When GePbCSn (Cc, monoclinic) (at p = 5 GPa) is calculated with r²SCAN, the volume is 21.6 Å³/atom.

When Hf2ZnNi3Al2 (P-4m2, tetragonal) is calculated with optB86b-vdW, the volume is 14.3 Å³/atom.

We ran PET-OMAD-S+D3(BJ) (machine-learned potential) on In2Ga4NP4As (P1, triclinic) (-0.5% (100) biaxial strain) and found that its volume is 19.7 Å³/atom.

When Li2MgSnSe3S (P1, triclinic) is calculated with PET-OMAD-S (machine-learned potential), the volume is 24.4 Å³/atom.

We ran r²SCAN on Ni2RhAl (P4/mmm, tetragonal) and found that its lowest optical phonon at the zone centre (negative if imaginary) is 172.7 cm⁻¹.

When VWCN (P3m1, trigonal) (uniaxial [11-20] strain of +1.6%, laterally clamped) is calculated with PBEsol (remark: doubtful), the resistivity at 300 K is 23.4 μΩ cm.

We ran PBEsol on Na2LaScSeS3 (Pm, monoclinic) (+2% (010) biaxial strain, out-of-plane dimension fixed) and found that its lowest optical phonon at the zone centre (negative if imaginary) is 58.36 cm⁻¹, its mean electronic relative permittivity is 5.928 and its long-wavelength refractive index (mean over directions) is 2.435.

We ran optB88-vdW on LiMg2AlSe4 (I-4) and found that its formation energy is -1.30 eV/atom.

When Ba2CdAs2 (Cmc21, orthorhombic) is calculated with PBEsol, the highest zone-centre vibration of the computed cell is 165.0 cm⁻¹.

We ran GW (G0W0@r²SCAN) on MgAl2Se4 (I-42m, tetragonal) (+3% (001) biaxial strain) and found that its computed band gap is 3.61 eV.

When KInSe2 (P-3m1) is calculated with PBEsol, the lowest optical phonon at the zone centre (negative if imaginary) is 86.36 cm⁻¹, the mean electronic relative permittivity is 6.879 and the long-wavelength refractive index (mean over directions) is 2.623.

When Cu3AlNi2O6 (C2/m, monoclinic) is calculated with SCAN+rVV10, the magnetic moment is 0.17 μB/atom.

When RuNiIr (I4mm, tetragonal) is calculated with HSE06 (remark: doubtful: it includes the strain energy of another functional's geometry), the formation energy is 0.14 eV/atom.

When CoBiS (Pmn21, orthorhombic) is calculated with SevenNet-l3i5 (machine-learned potential) (remark: without LO-TO splitting), the highest zone-center phonon is 283 cm-1.

When ordered W1.5Mo1.5Al (P-4m2, tetragonal) is calculated with PBEsol, the elastic constant C33 is 290.2 GPa, the elastic constant C44 is 132.1 GPa, the Poisson's ratio (Hill average) is 0.366, the longitudinal speed of sound in a polycrystal is 5.309 km/s, the transverse speed of sound in a polycrystal is 2.443 km/s and the elastic Debye temperature is 330.9 K.

We ran HSE06 on Pb2GeSe2Te (P3m1) and found that its lowest optical phonon at the zone centre (negative if imaginary) is 39.65 cm⁻¹.

We ran BEEF-vdW on chalcopyrite zinc silicon nitride and found that its elastic constant C13 is 150.1 GPa, its elastic constant C33 is 280.9 GPa, its elastic constant C44 is 170.3 GPa, its Poisson's ratio (Hill average) is 0.244, its longitudinal speed of sound in a polycrystal is 8.591 km/s and its transverse speed of sound in a polycrystal is 5.002 km/s.

When Ca2MgTeS2 (C2/c, monoclinic) is calculated with r²SCAN, the mean electronic relative permittivity is 5.274 and the long-wavelength refractive index (mean over directions) is 2.296.

We ran GW (G0W0@r²SCAN) on GaAl2P2As (Imm2, orthorhombic) and found that its computed smallest direct gap is 2.541 eV.

We ran mBEEF on V2SiMoC4 (P3m1, trigonal) and found that its volume is 11.5 Å³/atom.

When ScMoC2 (P63/mmc, hexagonal) is calculated with PBEsol, the computed band gap is 0.00 eV.

When Sn2Ge3SiN8 (R3m) (+0.75% uniaxial strain along [0001]) is calculated with r²SCAN (remark: without LO-TO splitting), the highest zone-center phonon is 898 cm-1.

We ran HSE06@PBE on CaZnO2 (I41/amd, tetragonal) and found that its computed band gap is 4.06 eV.

We ran PBEsol on YVO4 (I41/amd) (at 1.5 GPa) and found that its computed smallest direct gap is 2.894 eV. Measurements on YVO4 (I41/amd) at ambient pressure find a band gap of 3.8 eV.